| Crystal | Space group | Theory | Volume per atom [A^3/atom] |
|---|---|---|---|
| LiBa₇Ca₈O₃₂ | P1, No. 1 | PBE0 | 14.8 |